First-principles data

* As₃Ca₂Pd₆ in P31m, neutral Ca_Pd (10-fold site), 33-atom cell: DFT (r2SCAN) average outward breathing displacement of the defect's nearest neighbours 0.124 Å, maximum host-atom displacement 0.387 Å
* CuLi4 in I4/m: DFT (r2SCAN) electronic density of states near the Fermi level (within about 0.4 eV) 0.362 states/eV per atom